AgNCO (space group No. 11), two-dimensional crystal, 1 layer; HISS; valence band maximum below the vacuum level 8.4 eV
MgScNiCu (space group No. 216); DFT (PBEsol); lowest zone-centre optic mode frequency (negative when imaginary) 108.3 1/cm
L12 Fe3Pt (space group Pm-3m), Ni substituting for Pt, 1 in 8; r2SCAN meta-GGA; density of states within about 0.4 eV of the Fermi energy 0.854 states/eV per atom; spin polarization ratio near the Fermi energy -74.44 %; net spin magnetisation per cell 74.59 μ_B; highest spin moment of any atom 3.102 μ_B
MoSeTe, $\mathrm{As_{Te}}$ in a sheet, 1 in 12; r2SCAN meta-GGA; lattice parameter a 3.418 Å; b lattice parameter 5.917 Å; distance between the outermost atomic planes 3.769 Å; mean distance between the dopant and its 3 nearest neighbours 2.562 Å; ΔA$_{atom}$/A$_{atom}$ -0.729 %
RuCu$_2$Al$_6$(10$\bar{1}$1) surface (space group No. 164), 9.9 Å film; HSE06 hybrid DFT; WF 4.0 eV
YPd2Zn4 (space group P42/mnm), (100) surface, 7.3 Å film; DFT (PBEsol) (remark: doubtful); density of states within about 0.2 eV of the Fermi energy 0.592 states/eV per atom
Mg$_2$CdZnO$_4$(100) surface (space group No. 121), 9.4 Å film; DFT (PBEsol); CBM depth below vacuum 5.9 eV
PtN2O2 (space group R-3m), Ag substituting for Pt, 1 in 7; N12; net spin magnetisation per cell 3.003 μ_B; highest spin moment of any atom 0.585 μ_B